Calculated properties

Calculations on GaP (F-43m) with Cd on 1.56% of the Ga sites (3.9×10²⁰ cm⁻³) (periodic array of neutral dopants, at the undoped r2SCAN lattice) with r2SCAN meta-GGA (remark: not checked against measurements) yield a change from spin-orbit coupling in the Fermi level's depth in the band (undoped host with as many holes in rigid bands) of 0.026 eV.

With r2SCAN meta-GGA, we obtain for ZnSe (F-43m) with Na on 3.12% of the Zn sites (6.9×10²⁰ cm⁻³) (periodic array of neutral dopants, at the undoped r2SCAN lattice) (remark: not checked against measurements) a change from spin-orbit coupling in the Fermi level's depth in the band (undoped host with as many holes in rigid bands) of 0.086 eV.

Calculations on P-4m2 InAlP₂ doped with 3.4×10^20 cm^-3 C on P sites (1.56% substitution) (long-range-ordered alloy, regularly spaced neutral dopants, constrained to the pristine r2SCAN cell) with r2SCAN meta-GGA (remark: not checked against measurements) yield a change from spin-orbit coupling in the Fermi level's depth in the band (undoped host with as many holes in rigid bands) of 0.024 eV.

With r2SCAN meta-GGA, we obtain for α-Ga2O3 (R-3c) with H on 2.08% of the O sites (1.3×10²¹ cm⁻³) (periodic array of neutral dopants, at the undoped r2SCAN lattice) (remark: not checked against measurements) a change from spin-orbit coupling in the Fermi level's depth in the band (undoped host with as many electrons in rigid bands) of 0.000 eV.

With r2SCAN meta-GGA, we obtain for InN (P63mc) with Si on 2.78% of the In sites (8.9×10²⁰ cm⁻³) (periodic array of neutral dopants, at the undoped r2SCAN lattice) (remark: not checked against measurements) a change from spin-orbit coupling in the Fermi level's depth in the band (undoped host with as many electrons in rigid bands) of -0.002 eV.

With r2SCAN meta-GGA, we obtain for GaN (P63mc) with Ti on 6.25% of the Ga sites (2.7×10²¹ cm⁻³) (periodic array of neutral dopants, at the undoped r2SCAN lattice, site symmetry m) (remark: not checked against measurements; another form is close in energy, and other methods may prefer it; dopant states pin the Fermi level, so the carrier count is an estimate) a change from spin-orbit coupling in the Fermi level's depth in the band (undoped host with as many electrons in rigid bands) of 0.000 eV.

With r2SCAN meta-GGA, we obtain for Ge-site-doped SiGe (F-43m) with 7.3×10²⁰ Zn atoms per cm³ (3.12% of that sublattice) (long-range-ordered alloy, regularly spaced neutral dopants, constrained to the pristine r2SCAN cell) (remark: not checked against measurements) a change from spin-orbit coupling in the Fermi level's depth in the band (undoped host with as many holes in rigid bands) of 0.056 eV.

Calculations on Sb-site-doped GaSb (F-43m) with 2.7×10²⁰ Ge atoms per cm³ (1.56% of that sublattice) (periodic neutral dopants, pristine r2SCAN+rVV10 cell) with r2SCAN meta-GGA (remark: not checked against measurements) yield a change from spin-orbit coupling in the Fermi level's depth in the band (undoped host with as many holes in rigid bands) of 0.139 eV.